Computed values

S$_{4}$VW [Pmmn, no. 59], isolated sheet, 1 layer by LDA => calculated bandgap 0.00 eV